1. unsupported ultrathin film of rutile-phase TiO2 (P42/mnm) consisting of 10 cation planes parallel to (001), 2×2 periodicity, 4 × (oxygen exchanged for NH) on each of the two faces per 84 Å² cell: r²SCAN+rVV10 (remark: not checked against measurements) surface stress component parallel to the 9.17 Å lattice vector (positive = tensile) 1.19 N/m, τ⊥ (surface stress normal to the 9.17 Å cell edge, tension positive) 1.25 N/m, absolute value of the shear surface stress τxy with x parallel to the 9.17 Å lattice vector 0.20 N/m